Calculated properties

* Fe3Sn7 [Im-3m], neutral interstitial C atom (C_i), 40-atom simulation cell, Sn-rich chemical potentials: PET-MAD-S 1.6 (machine-learned potential) formation energy E_f 3.09 eV
* Sr3TiFe2O9 [P-3m1], neutral Sr monovacancy (VSr) (site 1 of 2), supercell size: 45 atoms, reference: pure elements: r²SCAN+rVV10 (remark: doubtful: it includes the strain energy of another functional's geometry) formation energy E_f 9.25 eV
* Au4Zn3In [P4/mmm], neutral Zn monovacancy (VZn) (site 2 of 3), supercell size: 32 atoms, reference: pure elements: DFT-r2SCAN formation energy E_f 0.38 eV
* Ba5TaN4F2 [Amm2], neutral N interstitial, 36-atom cell, from the pure elements: SOGGA (remark: doubtful: it includes the strain energy of another functional's geometry) formation energy E_f -2.47 eV
* ordered Mg0.5Cd0.5In2O4 [R3m], neutral O monovacancy (VO) (next to 3 In and 1 Mg), supercell size: 28 atoms, reference: pure elements: AM05 (remark: doubtful: it includes the strain energy of another functional's geometry) formation energy E_f 4.31 eV
* Na2AgSbBr6 [R3], neutral Na interstitial, 30-atom cell, from the pure elements: DFT-HSE06 (remark: doubtful: it includes the strain energy of another functional's geometry) formation energy E_f -0.52 eV
* ZrFeRhGa [F-43m], neutral Zr-on-Ga antisite, 32-atom cell, from the pure elements: SevenNet-l3i5 (machine-learned potential) formation energy E_f 0.75 eV
* CdSnGeO5 [C2/c], neutral O monovacancy (VO) (site 1 of 3), supercell size: 32 atoms, reference: pure elements: PBEsol+D3(BJ) (remark: doubtful: it includes the strain energy of another functional's geometry) formation energy E_f 3.43 eV
* TiSn2TaSe8 [C2/m], neutral Se vacancy (site 1 of 4), 24-atom cell, from the pure elements: PET-OMAD-S (machine-learned potential) (remark: doubtful: it includes the strain energy of another functional's geometry) formation energy E_f 1.25 eV
* Cd3B2O6 [P-1], neutral Cd monovacancy (VCd) (site 3 of 3), supercell size: 44 atoms, reference: pure elements: DFT-r2SCAN formation energy E_f 5.43 eV
* Ag3Cu4 [R3], neutral Cu monovacancy (VCu) (site 1 of 2), 28-atom simulation cell, Ag-rich chemical potentials: MACE-MPA-0 (machine-learned potential) formation energy E_f 0.86 eV
* CdHg4SSe4 [Imm2], neutral S interstitial, 30-atom cell, from the pure elements: DFT-r2SCAN formation energy E_f 1.14 eV
* Ti5AuIn4 [P4/mmm], neutral interstitial H atom (H_i), supercell size: 40 atoms, reference: pure elements: optPBE-vdW (remark: doubtful: it includes the strain energy of another functional's geometry) formation energy E_f 0.18 eV
* Zn6Se5Te [Cm], neutral Zn monovacancy (VZn) (site 5 of 6), supercell size: 36 atoms, reference: pure elements: r²SCAN+D4+SOC (remark: doubtful: it includes the strain energy of another functional's geometry) formation energy E_f 3.30 eV
* ordered Hf0.8Zr0.2S0.2Se1.8 [P3m1], neutral Zr on the Hf site (ZrHf) (site 4 of 4), supercell size: 45 atoms, reference: pure elements: MACE-MPA-0+D3(BJ) (machine-learned potential) formation energy E_f 0.07 eV
* Mg2Zn4S5Te [P3], neutral Zn monovacancy (VZn) (next to 3 S and 1 Te), supercell size: 36 atoms, reference: pure elements: r²SCAN+D3(BJ)-ATM (remark: doubtful: it includes the strain energy of another functional's geometry) formation energy E_f 3.99 eV
* PdAg3 [Pmmn], neutral Ag-on-Pd antisite, 32-atom cell, Pd-rich: DFT-r2SCAN formation energy E_f 0.35 eV
* In7P6Sb [R3m], neutral P interstitial, 42-atom cell, from the pure elements: PET-OMat-S (machine-learned potential) formation energy E_f 1.72 eV
* VMoP2 [P-3m1], neutral P-on-Mo antisite, 36-atom cell, from the pure elements: PET-OMAD-S (machine-learned potential) formation energy E_f 3.07 eV
* TiMoNi2Al4 [Pmm2], neutral Ni monovacancy (VNi) (next to 6 Al, 4 Ni and 2 Ti), supercell size: 32 atoms, reference: pure elements: AM05 (remark: doubtful: it includes the strain energy of another functional's geometry) formation energy E_f 1.51 eV
* HfTiZnGa [I-4m2], neutral Hf monovacancy (VHf), supercell size: 32 atoms, reference: pure elements: WC (remark: doubtful: it includes the strain energy of another functional's geometry) formation energy E_f 1.86 eV
* HfTi3Mo4C8 [P2/m], neutral Hf-on-Ti antisite (site 2 of 2), 32-atom cell, from the pure elements: AM05 (remark: doubtful: it includes the strain energy of another functional's geometry) formation energy E_f -0.16 eV
* Zn6SeTe5 [Cm], neutral Se on the Te site (SeTe) (site 4 of 5), supercell size: 36 atoms, reference: pure elements: DFT (LDA) (remark: doubtful: it includes the strain energy of another functional's geometry) formation energy E_f -0.22 eV
* Ti6Ru7Al16 [Fm-3m], neutral Ti monovacancy (VTi), supercell size: 29 atoms, reference: pure elements: LAK (remark: doubtful: it includes the strain energy of another functional's geometry) formation energy E_f 1.97 eV
* Ca2TiVO6 [C2/m], neutral Ti vacancy, 40-atom cell, from the pure elements: DFT-PBEsol formation energy E_f 6.98 eV
* Cs4AuCuAs2 [C2/m], neutral Cu monovacancy (VCu), supercell size: 32 atoms, reference: pure elements: DFT-r2SCAN formation energy E_f 0.93 eV
* MgRuNiGa [F-43m], neutral Ni on the Ga site (NiGa), supercell size: 32 atoms, reference: pure elements: OFR2 (remark: doubtful: it includes the strain energy of another functional's geometry) formation energy E_f 1.83 eV
* Cs2Al2P2O9 [P-1], neutral Al vacancy, 45-atom cell, from the pure elements: BLYP (remark: doubtful: it includes the strain energy of another functional's geometry) formation energy E_f 12.90 eV
* Cu6InSi [Pmm2], neutral Cu on the Si site (CuSi), supercell size: 32 atoms, reference: pure elements: MACE-MPA-0 (machine-learned potential) formation energy E_f 0.30 eV
* Fe12B5Si [Immm], neutral Fe monovacancy (VFe) (14-fold site), supercell size: 36 atoms, reference: pure elements: r²SCAN+rVV10 (remark: doubtful: it includes the strain energy of another functional's geometry) formation energy E_f 1.77 eV
* Ca2GeP2 [Cmc21], neutral Ge vacancy, 30-atom cell, from the pure elements: DFT-r2SCAN formation energy E_f 1.31 eV
* ordered Sn0.25Si0.75O2 [C2], neutral O monovacancy (VO) (site 1 of 4), supercell size: 24 atoms, reference: pure elements: r²SCAN+rVV10 (remark: doubtful: it includes the strain energy of another functional's geometry) formation energy E_f 5.51 eV